According to transition-state theory on rev-vdW-DF2//r2SCAN+rVV10, the reaction Ru(dmpd)2 → C14H21Ru* + H* (by C-H scission; Ru(dmpd)2 = bis(2,4-dimethylpentadienyl)ruthenium) at a full inhibitor layer of aniline (bound by aniline → C6H6N* + ½ H2; 5.4 per nm²), less one molecule per cell, on clean Cu(111) (1.48 nm² cell, gas at 10 Pa) (remark: not checked against measurements; with estimated vibrations) has a kB T² d ln k/dT for the reaction from the adsorbed state at 250 °C of 3.30 eV, a log10(k/s⁻¹) from the adsorbed state at 250 °C of -17.4 and a lg of the reactive collision probability at the surface at 250 °C of -32.5.
According to transition-state theory on r2SCAN+rVV10, the reaction C11H26NSi* + H2O → C11H27NOSi + H* at a full inhibitor layer of (dimethylamino)dimethyl(octyl)silane (bound by SiMe2(nOct)(NMe2) → SiC11H26N* + CH3*; 1.3 per nm²) on clean W(110) (1.48 nm² cell, gas at 10 Pa) (remark: this method missed its lab check on layers' densities and losses; crowded by its periodic images; the adsorbed and transition states count from slightly different forms of the surface; the reference surface relaxed to a lower form) has a kB T² d ln k/dT for the reaction from the adsorbed state at 250 °C of 1.24 eV, a log10 of the forward prefactor in s⁻¹ at 250 °C, with the adsorbed state as the initial state of 12.4 and a log10(k/s⁻¹) from the adsorbed state at 250 °C of 0.5.
According to transition-state theory on HSE06-D3(BJ)//r2SCAN+rVV10, the reaction O-H* + Hf(NMe2)4 → O-Hf(NMe2)3* + HNMe2 (Hf(NMe2)4 = tetrakis(dimethylamido)hafnium) at a full inhibitor layer of (dimethylamino)dimethyl(octyl)silane (bound by SiMe2(nOct)(NMe2) + H* → SiC10H23* + C2H7N; 2.8 per nm²) on amorphous SiO2 with 4.1 OH per nm² (1.45 nm² cell, gas at 10 Pa) (remark: not checked against measurements; a higher saddle may lie on the way; an unconfirmed saddle; one patch of a glass that a learned potential made; the slab has a lower form; with estimated vibrations) has a kB T² d ln k/dT for the reaction from the adsorbed state at 250 °C of 3.04 eV, a log10(k/s⁻¹) from the adsorbed state at 250 °C of -19.4 and a lg of the reactive collision probability at the surface at 250 °C of -29.9.
At the transition-state theory on rev-vdW-DF2//r2SCAN+rVV10 level, the reaction [C6H6N]* + Hf(OiPr)4 → OiPr* + [C6H6N]Hf(OiPr)3 (Hf(OiPr)4 = tetraisopropoxohafnium) at a full inhibitor layer of aniline (bound by aniline + OH* → C6H6N* + H2O; 4.2 per nm²), less one molecule per cell, on a-HfO2 with an OH site density of 6.7 sites/nm² (1.19 nm² cell, gas at 10 Pa) (remark: not checked against measurements; crowded by its periodic images; from a constrained structure, not a true saddle; one patch of a glass that a learned potential made; with estimated vibrations) shows a kB T² d ln k/dT for the reaction from the adsorbed state at 250 °C of 0.72 eV and a log10(k/s⁻¹) from the adsorbed state at 250 °C of 2.2.